Calculated properties

Within OFR2, MoCr2WHf2 (C2/m) is found to have an enthalpy of formation of -0.09 eV per atom.

VNbSc2O8 (I-4m2) was studied in r²SCAN, where its enthalpy of formation equals -3.20 eV per atom.

Sc3NiZn2 (P-3m1) was studied in PBEsol, where its enthalpy of formation equals -0.40 eV per atom.

Within PBEsol, AgNi4Ca2As3 (P-4m2) is found to have an enthalpy of formation of -0.57 eV per atom.

Within LDA, Pt3HfSe6Te2 (P3m1) (remark: doubtful: it includes the strain energy of another functional's geometry) is found to have an enthalpy of formation of -0.57 eV per atom.

Ni3AgCu2Au2 (R3m) was studied in LDA (remark: doubtful: it includes the strain energy of another functional's geometry), where its enthalpy of formation equals 0.10 eV per atom.

Within rev-vdW-DF2, Zr2HfSe3Te3 (P3m1) is found to have an enthalpy of formation of -1.12 eV per atom.

PdBa2Te (R-3m) was studied in LDA, where its enthalpy of formation equals -1.06 eV per atom.

Within PBEsol, Al3Ga3ScN7 (Cm) is found to have an enthalpy of formation of -1.12 eV per atom.

Within r²SCAN, Pb5SnS3TeSe2 (Cm) is found to have an enthalpy of formation of -0.58 eV per atom.

C6BrI2N3O6 (C2) was studied in LDA (remark: doubtful: it includes the strain energy of another functional's geometry), where its enthalpy of formation equals -0.16 eV per atom.

Hg4Cd3STe6 (R3m) was studied in r²SCAN, where its enthalpy of formation equals -0.35 eV per atom.

Within TPSS, InHf4C2Sb (P-6m2) (remark: doubtful: it includes the strain energy of another functional's geometry) is found to have an enthalpy of formation of -0.83 eV per atom.

Within HSE06, TaLu2YO7 (Cmcm) is found to have an enthalpy of formation of -3.57 eV per atom.

Within r²SCAN+rVV10, ZnNaI3 (C2/m) is found to have an enthalpy of formation of -1.15 eV per atom.

SnNiLaSi (Cmcm) was studied in PBEsol, where its enthalpy of formation equals -0.80 eV per atom.

Within MACE-MPA-0 (machine-learned potential), Au4Cu (I4/mmm) is found to have an enthalpy of formation of -0.02 eV per atom.

SnAg3 (P63/mmc) was studied in r²SCAN, where its enthalpy of formation equals 0.02 eV per atom. In experiments on SnAg3 (ε, Pmmn), the formation enthalpy is -16.7 kJ/mol (298 K, nominal composition Ag0.744Sn0.256, tin solution calorimetry).

Within r²SCAN, PdBa2S (Imma) is found to have an enthalpy of formation of -1.42 eV per atom.

Within r²SCAN, Ga3CoZr4 (Pmm2) is found to have an enthalpy of formation of -0.56 eV per atom.

Fe10AlGa5 (Immm) was studied in PBEsol, where its enthalpy of formation equals -0.15 eV per atom.

Ag8Ti (I4/mmm) was studied in SevenNet-0 (machine-learned potential), where its enthalpy of formation equals 0.01 eV per atom.

Within HSE06, CdNaI3 (R-3) (remark: doubtful: it includes the strain energy of another functional's geometry) is found to have an enthalpy of formation of -1.02 eV per atom.

Within TM, Pd3FeTi4 (P4/mmm) (remark: doubtful: it includes the strain energy of another functional's geometry) is found to have an enthalpy of formation of -0.46 eV per atom.